Calculated properties

When NO5Y8 (space group C222) is calculated with TM (remark: doubtful: it includes the strain energy of another functional's geometry), the formation energy referenced to the I4/mmm phases of Y4N3 and Y4O3 is -13.54 meV atom⁻¹.